* a C dangling bond (backed by three C, a C on a Si site of the top layer) near the interface of SiO2 on the polar faces of 4H-SiC (model 4), 0.9 Å into the 4H-SiC from interface 1, the Si face, (0001), of 4H-SiC against SiO2, total charge -1, reaction: C-H → bare C + H in a nearby bond: r2SCAN + transition-state theory with a kT/h prefactor (remark: one path at one site in one model; the bonds that change differ from those named; the products have a lower arrangement; the same calculation in HSE06 missed its lab check) log10 of the zero-point-corrected reverse rate per second (at 125 °C) -2.0, log10 of the zero-point-corrected reverse rate per second (at 400 °C) 4.3